Calculated properties

* a regular Al-O bond near the interface of amorphous Al2O3 on β-Ga2O3(-201), 1.7 Å into the amorphous Al2O3 from interface 1, total charge 0, reaction: among the atoms of Al-O + H2, a step that breaks Al-O and forms Al-H: r²SCAN + harmonic transition-state theory (remark: one path at one site in one model; a more direct path may be much lower; an end point may not be fully relaxed; only H's modes are counted, with one too many at the saddle; no tunnelling; not checked against measurements) k_H/k_D for the reverse reaction at 125 °C 1.8, k_H/k_D for the reverse reaction at 400 °C 1.3